First-principles data

Formula	Symmetry	Case	Theory	Remark	Average DOS within approximately ±0.2 eV of the Fermi level [states/eV per atom]
Mo4ReS8Se2	Cm	sheet, 2 layers	optB86b-vdW	doubtful: the average over energy may be far from the value at the Fermi level itself, and can even change the other way	0.527